Computed values

- Si–N scission reaction between F⁻ and a water-solvated silicon nitride cluster (Si(OH)3-NHSiH3), no further explicit waters, etchant at 1 mol/L, associative path: LC-ωPBE-D3(BJ)/SMD//B3LYP-D4 (remark: this method missed its lab check; with so few waters the separated reactants lie too high, so the etchant seems too reactive) ΔG_RC relative to isolated reactants (T = 25 °C) -34.1 kJ mol⁻¹, ΔG_TS1 relative to the sum of the isolated reactants (Si–F bond making, T = 25 °C) -9.7 kJ mol⁻¹, Gibbs free energy of the intermediate (adduct) relative to the separated reactants at 25 °C -39.0 kJ mol⁻¹, Gibbs free energy ΔG at 25 °C of the second transition state, in which the Si–N bond breaks and H is transferred, referenced to infinitely separated reactants 47.0 kJ mol⁻¹, Gibbs free energy of the product complex relative to the separated reactants at 25 °C -42.1 kJ mol⁻¹
- low-density a-InGaZnO4 (ρ = 4.75 g/cm³), O atom (bonded to 1 In, 1 Ga and 1 Zn; 3.91 Å from the defect) at an O vacancy holding one H (charge +1; as H on metal; the missing O was bonded to 2 In, 1 Ga and 1 Zn; nearest metals Zn at 2.1 Å, Ga at 2.2 Å, In at 2.6 Å, In at 2.7 Å and Ga at 3.3 Å): DFT-r2SCAN (remark: such values missed their lab check; a learned potential made the glass) nuclear quadrupole coupling constant C_Q of ¹⁷O 4.80 MHz, EFG tensor asymmetry 0.47
- m-phase ZrO2 (P21/c) containing lanthanum at 6.25% and tungsten at 3.12% of all cations, unstressed, disorder represented by a single Zr29La2WO64 quasirandom cell: r2SCAN+rVV10 (remark: not checked against measurements) B_H 143 GPa, arithmetic mean of the Voigt and Reuss shear moduli 84 GPa
- H-covered 4H-SiC(0001), reaction SiCl2(g) + H* → SiHCl2* (insertion in a surface bond) at a surface Si atom, 0.98 nm² cell: transition-state theory on r2SCAN+rVV10 (remark: not checked against measurements) log10 r (r in s⁻¹ per free site), from the gas phase at 1 Torr and 1100 °C 0.0, log10 r (r in s⁻¹ per free site), from the gas phase at 1 Torr and 1350 °C 0.3, log10 r (r in s⁻¹ per free site), from the gas phase at 1 Torr and 1600 °C 0.6
- surface reaction CHCHCHCHCH_ads → CHCHCH_ads + C2H2_ads over Cu(111): optB88-vdW//rev-vdW-DF2 (remark: the same calculation in rev-vdW-DF2 missed its lab check) E_a from the adsorbed reactant 1.39 eV
- gas-phase dissociative electron attachment e⁻ + Zr(MeCp)2(OMe) → Zr(MeCp)(OMe) + MeCp⁻: B2GP-PLYP-D3(BJ)//ωB97X-D3(BJ) (remark: not checked against measurements) thermochemical onset at 0 K 2.93 eV
- alpha-quartz SiO2 (P3221), C on Si's site next to a vacancy of Si, charge 0, C1 symmetry, local vibrational mode: the 4th highest of 5, in a phonon gap: DFT-r2SCAN (remark: may depend on the cell's size and k-points; may lie within the host's longitudinal optical band) fraction of the mode's kinetic energy localized on the defect's O atom 0.19, mode kinetic energy fraction on O at 1.49 Å from the defect's O 0.17, squared amplitude of the normalised mass-weighted eigenvector on one O atom at a distance of 1.36 Å from the defect C 0.12, mode kinetic energy fraction on O at 1.41 Å from the defect's O 0.10, normalized kinetic energy distribution (KED) weight of the Si atom contributing most to the mode out of 3 nearby 0.08, fraction of the mode's kinetic energy localized on the defect's C atom 0.07
- gaseous FeCpEt(CO)⁺, doublet, cation of: carbonyl(cyclopentadienyl)(ethyl)iron: ωB97X-D3(BJ) zero point energy (ZPE) 4.371 eV
- gaseous BF(NH2)2, name: diaminofluoroborane: ωB97M-V//ωB97X-D3(BJ) (remark: not checked against measurements) adiabatic IP 9.65 eV
- pair of neutral Sn and Tl atoms in vacuum, lowest electronic state found, head-on collision, vs. center-of-mass energy: scalar-relativistic PBE0 (remark: not checked against measurements; lacks spin-orbit coupling, which matters here) r_min(E = 1 eV) 2.166 angstrom, r_min(E = 3 eV) 2.036 angstrom, r_min(E = 10 eV) 1.810 angstrom, r_min(E = 30 eV) 1.564 angstrom, r_min(E = 100 eV) 1.285 angstrom
- NdInO3 crystallized in a perovskite lattice, Pnma (No. 62), unstressed, pseudo-cubic axes ordered a ≤ b ≤ c: DFT-PBEsol (remark: the same calculation in PBEsol on the r2SCAN+rVV10 structure missed its lab check) a-axis high-frequency permittivity ε_∞ 4.70, ε_∞ (E ∥ b) 4.94, optical dielectric constant along the c axis 4.94
- zinc(II) selenide (ZnSe) (F-43m), cadmium replacing zinc at the intrinsic stacking fault on the (111) plane, defect charge of 0: DFT-r2SCAN QTAIM charge of Cd in the site adjacent to the fault plane 0.81 e, d_NN(Cd), site closest to fault plane 2.615 angstrom, net atomic charge of Cd from Bader analysis, far from the fault 0.80 e, shortest interatomic distance to Cd at a site far from the fault 2.611 angstrom, defect relaxation volume away from the fault, in the bulk-like region 11.0 Å³
- Zr4CuP (P4/mcc), DFT-r2SCAN optimised crystal structure: HSE06 + Boltzmann transport with a constant mean free path (remark: not checked against measurements) three-axis average of the transverse orbital MR at a field-mean free path product of 100 T nm 5.4 %, three-axis average of the transverse orbital MR at a field-mean free path product of 1000 T nm 110 %, longitudinal Lorentz-force magnetoresistance Δρ/ρ_0 (three-axis mean, B × mean free path = 100 T nm) 2.3 %, longitudinal Lorentz-force magnetoresistance Δρ/ρ_0 (three-axis mean, B × mean free path = 1000 T nm) 29 %
- diamond cubic Si (Fd-3m), Mg on Si's site, charge -1, spin 1/2, about C3v symmetry, nucleus: Si with 3 Si at 2.32 to 2.33 Å and 1 Mg at 2.66 Å, with the most spin: DFT-HSE06 (remark: the isotropic part lacks core polarization) ²⁹Si principal hyperfine coupling constant (smallest in magnitude) -43.2 MHz, middle principal silicon-29 HFC value by magnitude -43.2 MHz, ²⁹Si principal hyperfine coupling constant of largest magnitude -194 MHz
- the fourth intermediate in the aqueous cleavage of the Si-N bond of Si(NH2)F2-NHSiH3 (a cluster model of silicon nitride) by water, 3 further explicit waters, in pure water, associative path; at this point: adduct: ωB97M-V/SMD//B3LYP-D4 Wiberg bond order (WBO) of the silicon–nitrogen bond to the leaving group 0.66, charge of the central Si in Knizia's intrinsic atomic orbital scheme 1.86 e, IAO partial charge of the leaving nitrogen atom -1.20 e
- aqueous [Ru(NH3)5(H2O)]²⁺, octahedral, singlet: ωB97M-V/SMD//B3LYP-D4 with no outer waters E_HOMO -7.547 eV, LUMO level (possibly a diffuse orbital) 0.588 eV, continuum-model energy of solvation -802.2 kJ mol⁻¹, molecular dipole moment referenced to the center of mass 2.08 D
- surface-bound AlBr2I on aluminum-terminated Al3Ta(110): RPBE//rev-vdW-DF2 (remark: the same calculation in rev-vdW-DF2 missed its lab check) E_ads (negative if bound) -1.53 eV, formation energy referenced to solid Al and gas-phase HBr, HI and H2 -4.36 eV
- bare Mo(110), surface Mo atom (bonded to 10 Mo, and to Cl and Mo of the adsorbate; 0.1 Å above the adsorbate-free surface's top heavy atom) beside the adsorbed product of the step MoO2Cl* → MoO2* + Cl* (earlier: MoO2Cl2 dissociates at its bond to Cl), coverage 0.89 per nm²: PBEsol ΔSCF on r2SCAN+rVV10 geometries (remark: its lab check passed, but had no case like this; the product may have lower forms) Fermi-referenced Mo 3d5/2 XPS binding energy calibrated to a single measured peak 227.84 eV, Mo 3d5/2 binding energy shift relative to the substrate peak -0.06 eV
- α-Al2O3 (R-3c), P on Al's site, net spin 0 μB at charge -2 and 1 μB at charge -3: DFT-HSE06 (remark: one charge is never the lowest (negative U)) (2-/3-) thermodynamic transition level above the valence band edge 7.25 eV, (2-/3-) thermodynamic transition level below the conduction band edge 0.86 eV
- a free-standing (001) film of 8 cation layers cut from polar orthorhombic (Pca21) ZrO2, polar axis c, with 1 × (OH⁻ added on the positive face and H⁺ added on the negative face) per 27 Å² cell: r2SCAN+rVV10 (remark: not checked against measurements) surface stress σ_s parallel to the 5.06 Å side of the cell (+ tensile, − compressive) 2.21 N/m, transverse surface stress (90° to the 5.06 Å cell axis, tensile > 0) -0.18 N/m, absolute shear surface stress along the 5.06 Å lattice vector 2.35 N/m
- inward diffusion of F at the Si-terminated C54-TiSi2(111) surface, axes a < b < c, the most weakly bound atom of an adsorbed layer of 10.3 F atoms/nm² (7 per cell), with the others left on the surface, from its most stable site up to 2.15 Å deep to that 2.15 to 4.3 Å deep: rev-vdW-DF2 (remark: not checked against measurements; the clean surface is partly reconstructed; the layer reconstructs the surface, and other reconstructions may be lower; the saddle leads to a state with a displaced host atom) zero-point-exclusive overall barrier height 0.40 eV, ΔE_ZPE (transition state minus initial state) -0.02 eV, ν_0(300 °C) 6e+12 s⁻¹
- hydrogen interstitial defect in a-In-Ga-O, In/Ga = 1/5: HISS (remark: a learned potential made the glass; not checked against measurements) standard deviation over sites of the lowest single-hop barrier for proton transfer to another O, charge +1 0.40 eV
- Σ41 (910)[001] symmetric tilt grain boundary in bcc W: RPBE (remark: the same calculation in r2SCAN missed its lab check; may depend on the cell's size) GBE (grain boundary energy) 1.791 J m-2
- gaseous HfCl2(OH)2, name: dichlorodihydroxohafnium: ωB97M-V//ωB97X-D3(BJ) chlorine 3p content of the orbital vacated by vertical electron removal 93 %, oxygen 2p content of the orbital vacated by vertical electron removal 6 %, r_rms of the orbital vacated on vertical ionisation 2.2 angstrom
- TiN(111), with a full layer of O in the places of the next N, and H on one O in three, surface Ti atom (bonded to 3 O, and to 2 F and Cl of the adsorbate; 1.2 Å above the adsorbate-free surface's top heavy atom) beside reacted ClF3 (split into Cl (on Ti), 2 × F (on Ti) and HF (with H from the slab, with no bond to the surface)), coverage 1.08 per nm²: RPBE ΔSCF on r2SCAN+rVV10 geometries (remark: its lab check passed, but had no case like this; an idealized termination; its calibration, in a metal, may not carry over; other products may be lower) Fermi-referenced Ti 2p3/2 XPS binding energy calibrated to a single measured peak 456.57 eV
- reaction SiH3F + H2O → SiH2F(OH) + H2 in aqueous solution, purely implicit solvation in pure water, undissociated molecules at 1 M: ωB97M-V/SMD//B3LYP-D4 (remark: checked against only a few measurements) ΔG of reaction (25 °C) -85.7 kJ mol⁻¹, electronic energy of reaction -73.6 kJ mol⁻¹
- Pca2₁ HfO2 with 6.25% Ti on the cation sites, (001) film with ε_xx = ε_yy = -3% in the film plane, one Hf30Ti2O64 SQS supercell, all polar units switched together via the tetragonal phase: r2SCAN+rVV10 (remark: not checked against measurements; the tetragonal structure is no minimum here, so the path may pass by others) ferroelectric switching barrier 99.2 meV per formula unit, ΔE(reversed − initial), same dopant site occupancy 2.1 meV per formula unit, spontaneous polarization P_s (half the switched charge along c) 65.2 μC cm⁻²
- wet-etch reaction in which aqueous HF2⁻ breaks the Si-Si bond of silicon modeled as a Si(SiH3)2(OH)-SiH3 cluster, 2 extra explicit H2O, [etchant] = 1 M, associative pathway: LC-ωPBE-D3(BJ)/SMD//B3LYP-D4 (remark: this method missed its lab check) activation free energy at 25 °C (largest rise from the reactants or any earlier minimum) 95.7 kJ mol⁻¹, log10 of the pseudo-first-order Eyring rate constant per bond in s⁻¹ at 25 °C and 1 mol/L etchant -4.0
- pair of neutral Sr and Pd atoms in vacuum, lowest-lying state found, unrestricted orbitals: scalar-relativistic CCSD(T) (remark: less sure, as one determinant describes the pair poorly; unlike r2SCAN's) twice the total spin projection (2S_z) at 0.7 Å 0.00
- aqueous cleavage of the Hf-O bond of Hf(OH)3-OY(OH)2(H2O) (a cluster model of doped or mixed HfO2) by HF, with 3 extra explicit water molecules and 1 M etchant, route where the new group first attaches to the metal: B3LYP-D4/C-PCM (remark: this method missed its lab check; the metal has fewer neighbors than in many solids, so may react far more easily than its film; the metal may hold too few waters; ωB97M-V's barriers on metals are below measured ones; forms with a further bridge, which can be much lower, were left out) Gibbs free energy at 25 °C of the upper point relative to the lower point (points taken from the ωB97M-V barrier) 51.4 kJ mol⁻¹
- the gas-phase reaction Rh(hfac)(C2H4)2 → Rh(C2H4)2 + hfac, hfac: hexafluoroacetylacetonato: r2SCAN-D4//PBE0-D3(BJ) (remark: not checked against measurements) bond dissociation enthalpy at 298 K 410.6 kJ mol⁻¹
- B-tantalum(V) oxide, Mo interstitial, μ_i = μ_i(pure element) for every species: DFT-HSE06 (remark: a lower state may be missing; a hybrid suits this metal reservoir poorly; not checked against measurements) formation energy in the +1 charge state with the Fermi level at the valence band maximum -1.54 eV, formation energy in the 0 charge state with the Fermi level at the valence band maximum 2.24 eV